First-principles data

Task: estimate the SevenNet-l3i5 (machine-learned potential) result for RbNbSe3 (Amm2).
Answer: incompressibility 44 GPa

Q: What does SevenNet-0 (machine-learned potential) give for Ta4NbC5 (R-3m)?
A: The incompressibility is 309 GPa.

Q: What does PET-OMAD-S+D3(BJ) (machine-learned potential) give for Ga2AlSb3 (C222_1)?
A: The incompressibility is 54 GPa.

Task: estimate the EAM (force field) result for CoPd2Fe (P2/m).
Answer: incompressibility 185 GPa

Q: What does PET-OMAD-S (machine-learned potential) give for PtAgRh3 (R3m)?
A: The incompressibility is 229 GPa.

Task: estimate the PBE+D3(BJ) result for beta-InSe (P63/mmc) (started as P63/mmc).
Answer: incompressibility 27 GPa
In experiments on InSe (γ, R3m), the bulk modulus is 24 GPa (single crystal, single-crystal XRD).

Task: estimate the PET-MAD-S 1.6 (machine-learned potential) result for PtPdTe4 (P2/m).
Answer: incompressibility 39 GPa

Q: What does PBE+D3(BJ) give for PtS2 (P-3m1)?
A: The incompressibility is 63 GPa.

Q: What does DFT-PBEsol give for Ga4SnSiO10 (Amm2)?
A: The incompressibility is 188 GPa.

Task: estimate the PET-OMat-S (machine-learned potential) result for CuCo6Ni5 (P3m1).
Answer: incompressibility 171 GPa

Q: What does SevenNet-l3i5 (machine-learned potential) give for L12 ScGa3 (in the ScAl3 lattice)?
A: The incompressibility is 69 GPa.

Task: estimate the DFT-PBEsol result for lanthanum lutetium oxide (P-3m1).
Answer: incompressibility 139 GPa

Task: estimate the MACE-MPA-0+D3(BJ) (machine-learned potential) result for YLuSi2O7 (C2).
Answer: incompressibility 144 GPa

Q: What does PET-MAD-S 1.6 (machine-learned potential) give for Ag5CdSn2 (Pmm2)?
A: The incompressibility is 74 GPa.

Q: What does DFT-PBEsol give for InGaAlP3 (P3m1)?
A: The incompressibility is 78 GPa.

Q: What does PBE+D3(BJ) give for As2Te2ClI (P3m1)?
A: The incompressibility is 29 GPa.

Task: estimate the SevenNet-l3i5 (machine-learned potential) result for Cr6PAs5 (R32).
Answer: incompressibility 94 GPa

Q: What does DFT-r2SCAN give for titanium monoarsenide (F-43m)?
A: The incompressibility is 80 GPa.

Q: What does MACE-MPA-0 (machine-learned potential) give for Li2PtPdZn4 (R-3m)?
A: The incompressibility is 90 GPa.

Q: What does PET-OMAD-S (machine-learned potential) give for Pt3Zn3Al2 (R3m)?
A: The incompressibility is 113 GPa.

Task: estimate the PET-OMat-S (machine-learned potential) result for ScNi3 (Pm-3m).
Answer: incompressibility 146 GPa

Task: estimate the PBE+D3(BJ) result for Ti2ZrS6 (P-3m1).
Answer: incompressibility 42 GPa

Task: estimate the MACE-MPA-0 (machine-learned potential) result for Sc2RuBiO6 (R3).
Answer: incompressibility 138 GPa

Task: estimate the SevenNet-0 (machine-learned potential) result for pyrochlore Lu2Zr2O7.
Answer: incompressibility 174 GPa